First-principles data

According to PBEsol+D3(BJ), Cd4Hg2SeSTe4 [C2] (remark: doubtful: it includes the strain energy of another functional's geometry) has an energy of mixing from Cd2HgSTe2 and Cd2HgSeTe2 in the Imm2 structure of -0.296 meV/atom.